DFT results

triclinic Zr8ZnN4 (P-1), neutral Zr vacancy defect (site 1 of 2), 26-site supercell, all Δμ = 0 relative to the elemental phases / hybrid DFT (HSE06) (remark: doubtful: it includes the strain energy of another functional's geometry) / energy of formation 3.63 eV
orthorhombic Ti3MoSi4 (Cmc21), neutral Mo vacancy defect, 32-site supercell, all Δμ = 0 relative to the elemental phases / DFT-PBEsol / energy of formation 1.79 eV
orthorhombic BeZnTe2 (Pmc21), neutral Zn-on-Te antisite defect (site 1 of 2), 32-site supercell, all Δμ = 0 relative to the elemental phases / hybrid DFT (HSE06) / energy of formation 4.31 eV
trigonal Ba3YFe2O9 (P-3m1), neutral Ba interstitial, 30-site supercell, all Δμ = 0 relative to the elemental phases / DFT (r2SCAN) / energy of formation 3.99 eV
tetragonal La2Pt4Ga3Al (P-4m2), neutral Pt vacancy defect (site 2 of 3), 30-site supercell, all Δμ = 0 relative to the elemental phases / r2SCAN+rVV10 / energy of formation 1.77 eV
triclinic Ga3PAsSb (P1), neutral P vacancy defect (site 1 of 2), 24-site supercell, all Δμ = 0 relative to the elemental phases / DFT (r2SCAN) / energy of formation 3.39 eV
VPtS4 (C2/m), neutral Pt vacancy, 36-atom cell, from the pure elements / HSE06+D3(BJ) (remark: doubtful: it includes the strain energy of another functional's geometry) / energy of formation 3.95 eV
monoclinic In7AlP4As4 (Pm), neutral Al-on-P antisite defect (site 3 of 4), 32-site supercell, all Δμ = 0 relative to the elemental phases / hybrid DFT (HSE06) (remark: doubtful: it includes the strain energy of another functional's geometry) / energy of formation 2.70 eV